Computed values

The reaction Si2Cl6(g) → SiCl3* + SiCl3* (dissociative adsorption) at two bonded surface atoms (bare Ge and bare Ge) on otherwise H-terminated Ge(110) (lateral cell area of 1.36 nm²) was studied in r2SCAN+rVV10, where its change in zero-point energy on adsorption, before reaction equals 0.01 eV and its ZPE contribution to the overall reaction energy, from the separated reactants to the product equals 0.04 eV.
Within r2SCAN+rVV10, the ligand transfer F* + SiCl4 → Cl* + SiFCl3, which hands Cl to a top In atom (originally bonded to 6 F; already with 2 Cl in place of as many F) on (01-12) surface of InF3 (A = 1.17 nm² per surface cell) is found to have a ZPVE correction to the adsorption energy before reaction of 0.02 eV.